{"formula": "KCdCO3F", "sg": "P-6c2", "xc": "r2SCAN meta-GGA", "energy offset between the first and second valence bands [eV]": 0.00}
{"formula": "C10H10Cl2CoN2O2", "sg": "C2/c", "xc": "r2SCAN+rVV10", "cobalt site moment [μB]": 2.40, "oxygen site moment [μB]": 0.05, "chlorine site moment [μB]": 0.05}
{"formula": "Pd6Ge2Sb", "sg": "P-62m", "xc": "r2SCAN meta-GGA", "B_0 [GPa]": 148}
{"formula": "C17H19ClN2O3", "sg": "C2", "xc": "r2SCAN+rVV10", "principal component of the electric field gradient at the nitrogen site [×10²¹ V/m²]": -4.00, "asymmetry parameter η of the N EFG tensor": 0.09, "magnitude of C_Q(N) [MHz]": 1.98, "highest N NQR frequency [MHz]": 1.53, "principal component of the electric field gradient at the chlorine site [×10²¹ V/m²]": 2.25, "asymmetry parameter η of the Cl EFG tensor": 0.12}
{"formula": "CsRbHgBr4", "sg": "P21/m", "xc": "r2SCAN+rVV10", "m_h* (∥ b) [m0]": 0.40, "hole effective mass at 10 degrees from the crystallographic a direction [m0]": 6.5, "hole mass 10° off the ab-plane normal [m0]": 13}
{"formula": "La4AsTe2S", "sg": "P2/m", "xc": "r2SCAN+rVV10", "Re ε_r at 633 nm wavelength": 2.8, "dielectric loss factor ε″ at 633 nm wavelength": 2.1}
{"formula": "CrIn2ZnCl6", "sg": "Cm", "xc": "r2SCAN+U+rVV10", "E(VB) − E(VB−1) in the spin channel of the valence-band maximum [eV]": 0.51}
{"formula": "NiRu4Ir", "sg": "Amm2", "xc": "r2SCAN meta-GGA", "B_0 [GPa]": 325}
{"formula": "Ho5Ir2", "sg": "C2/c", "xc": "r2SCAN meta-GGA", "unscreened plasma frequency [eV]": 1.98, "root mean square (RMS) electron velocity on the Fermi surface [×10⁵ m/s]": 2.12, "resistivity–mean free path product (ρλ) [×10⁻¹⁶ Ω m²]": 29.3, "lowest free-carrier plasma energy [eV]": 1.71, "largest intraband plasma frequency [eV]": 2.20, "resistivity × MFP along the best axis [×10⁻¹⁶ Ω m²]": 24.5}
{"formula": "SnRh5Ti2", "sg": "Pbam", "xc": "r2SCAN meta-GGA", "N(E_F) including spin-orbit coupling [per eV per atom]": 0.38}
{"formula": "V7O13", "sg": "P1", "xc": "r2SCAN+U", "net spin moment [μB/atom]": 0.45}
{"formula": "Cu5Mg7Y", "sg": "Imm2", "xc": "r2SCAN meta-GGA", "reflectivity for light of wavelength 450 nm [%]": 59, "reflectivity for light of wavelength 550 nm [%]": 60, "reflectivity for light of wavelength 633 nm [%]": 73, "reflectivity for light of wavelength 650 nm [%]": 75}
{"formula": "RhNi2Fe", "sg": "I4/mmm", "xc": "r2SCAN meta-GGA", "iron site moment [μB]": 3.23, "nickel site moment [μB]": 0.86, "rhodium site moment [μB]": 0.86}
{"formula": "C18H12Cl2N2O4", "sg": "P-1", "xc": "r2SCAN+rVV10 shifted to the HSE06 gap", "refractive index in the long-wavelength limit": 2.02, "electronic contribution to the dielectric constant": 4.06, "n(589 nm)": 2.18, "Δn(λ → ∞)": 0.677, "birefringence value (Δn) at λ = 589 nm": 0.847, "energy at which direct absorption first reaches 1 per micrometre [eV]": 1.93}
{"formula": "ZnBa2Si", "sg": "Amm2", "xc": "r2SCAN meta-GGA", "reflectivity for light of wavelength 450 nm [%]": 42, "reflectivity for light of wavelength 550 nm [%]": 41, "reflectivity for light of wavelength 633 nm [%]": 39, "reflectivity for light of wavelength 650 nm [%]": 39}
{"formula": "C9H9BrCuN5", "sg": "P-1", "xc": "r2SCAN+rVV10", "stiffness coefficient c45 [GPa]": -8.4, "stiffness coefficient c46 [GPa]": 4.3, "stiffness coefficient c56 [GPa]": -5.1}
{"formula": "CdBrCl2", "sg": "P-1", "xc": "HSE06 hybrid DFT", "theoretical bandgap energy [eV]": 2.68}
{"formula": "Ni7Pr2P4", "sg": "Pmn21", "xc": "r2SCAN meta-GGA", "Pr 5d contribution to N(E_F) in states per eV per Pr atom": 0.53, "Ni 3d contribution to N(E_F) in states per eV per Ni atom": 0.58, "P 3p contribution to N(E_F) in states per eV per P atom": 0.30}
{"formula": "SnNp2Cs2Se6", "sg": "C2/m", "xc": "r2SCAN+rVV10", "net spin moment [μB/atom]": 0.00}
{"formula": "BaLiCsBr4", "sg": "P21/m", "xc": "r2SCAN+rVV10", "magnitude of C_Q(Li) [MHz]": 0.035, "highest Li NQR frequency [MHz]": 0.020, "principal component of the electric field gradient at the barium site [×10²¹ V/m²]": -6.63, "asymmetry parameter η of the Ba EFG tensor": 0.84, "magnitude of C_Q(Ba) [MHz]": 37.8, "highest Ba NQR frequency [MHz]": 21.0}
{"formula": "CaLaTiO4", "sg": "Aem2", "xc": "HSE06 hybrid DFT", "max abs(m) in Ti atomic spheres [μB]": 0.64}
{"formula": "In4CuRhSc2", "sg": "Amm2", "xc": "r2SCAN meta-GGA", "ε″ (interband, 3 eV)": 16, "ε″ (interband, 5 eV)": 8.6}
{"formula": "PtY2B10", "sg": "Pbam", "xc": "r2SCAN meta-GGA", "stiffness coefficient c11 [GPa]": 344, "stiffness coefficient c12 [GPa]": 189, "stiffness coefficient c13 [GPa]": 58.0, "stiffness coefficient c22 [GPa]": 353, "stiffness coefficient c23 [GPa]": 55.6, "stiffness coefficient c33 [GPa]": 466}
{"formula": "NiFeO5P", "sg": "Pnma", "xc": "r2SCAN+U", "n(Ni 3d) per atom summed over filled states": 8.2, "occupied Ni 3d band centre relative to the VBM [eV]": -2.61, "n(Fe 3d) per atom summed over filled states": 5.6, "occupied Fe 3d band centre relative to the VBM [eV]": -5.75, "n(P 3p) per atom summed over filled states": 1.0, "occupied P 3p band centre relative to the VBM [eV]": -6.02}
{"formula": "ZnNi", "sg": "C2/m", "xc": "r2SCAN meta-GGA", "hyperbolic spectral bandwidth Δ(ħω) [eV]": 0.00, "average interband contribution to Im(ε) in the 800–2500 nm range": 28}
{"formula": "KNaS2O7", "sg": "P-1", "xc": "r2SCAN meta-GGA", "effective electron mass along c* [m0]": 0.50, "effective electron mass at 9° to the a direction [m0]": 0.65, "effective electron mass at 14° to the b* axis [m0]": 0.67}
{"formula": "beta-calcium digermanide", "xc": "r2SCAN meta-GGA", "remark": "metallic, and in good metals electrons carry most of the heat", "bulk modulus divided by modulus of rigidity": 1.44, "longitudinal speed of sound [km/s]": 5.00, "transverse sound velocity [km/s]": 3.00, "average elastic wave velocity v_m [km/s]": 3.32, "Debye temperature T_D [K]": 345, "minimum lattice thermal conductivity κ_min [W m-1 K-1]": 0.75}
{"formula": "Mn2AgZn9", "sg": "P4/mmm", "xc": "r2SCAN meta-GGA", "normalized volume derivative of the magnetic moment, (V/M)(dM/dV)": 0.71, "inverse volume compressibility [GPa]": 95.9}
{"formula": "Pd14SbAs", "sg": "Amm2", "xc": "r2SCAN meta-GGA", "N(E_F) [per eV per atom]": 0.82}
{"formula": "Ti5BBi3", "sg": "P63/mcm", "xc": "r2SCAN meta-GGA", "reflectivity for light of wavelength 450 nm [%]": 47, "reflectivity for light of wavelength 550 nm [%]": 48, "reflectivity for light of wavelength 633 nm [%]": 54, "reflectivity for light of wavelength 650 nm [%]": 55}
{"formula": "Os4SmB4", "sg": "P42/n", "xc": "r2SCAN meta-GGA", "remark": "metallic, and in good metals electrons carry most of the heat", "κ_e (Wiedemann–Franz, 300 K) [W m-1 K-1]": 3.3, "bulk modulus divided by modulus of rigidity": 2.63, "longitudinal speed of sound [km/s]": 5.45, "transverse sound velocity [km/s]": 2.74, "average elastic wave velocity v_m [km/s]": 3.07, "Debye temperature T_D [K]": 392, "minimum lattice thermal conductivity κ_min [W m-1 K-1]": 1.1}
{"formula": "IrV11", "sg": "Immm", "xc": "r2SCAN meta-GGA", "V 3d contribution to N(E_F) in states per eV per V atom": 1.08, "Ir 5d contribution to N(E_F) in states per eV per Ir atom": 0.25}